KBeB<sub>3</sub>N<sub>4</sub> (Pmc2<sub>1</sub>, no. 26) | DFT-r2SCAN | heat of formation -1.25 eV atom⁻¹
Hf3SbTe3 (P63/m) | DFT-PBEsol | heat of formation -0.73 eV atom⁻¹